DFT results

When the reaction Ru(dmpd)2* + H* → Ru(dmpd)* + Hdmpd* on Ru(0001) precovered with 10.1 H per nm² (1.59 nm² cell, Hdmpd: 2,4-dimethyl-1,3-pentadiene, dmpd: 2,4-dimethylpentadienyl) is calculated with harmonic transition-state theory on optB88-vdW//rev-vdW-DF2 (remark: the same calculation in rev-vdW-DF2 missed its lab check on clean surfaces' barriers; the search may have missed a lower arrangement of the layer; the path may rise further; the barrier may be too low, as DFT didn't follow the whole path; a lower path may have been missed; only an estimate, as no saddle converged; may be too fast, as any rise to the separated fragments isn't counted), the log10 of the forward rate constant in s⁻¹ (200 °C, per site at unit coverages) is -0.3, the log10 of the forward rate constant in s⁻¹ (300 °C, per site at unit coverages) is 2.2 and the log10 of the forward rate constant in s⁻¹ (400 °C, per site at unit coverages) is 4.0.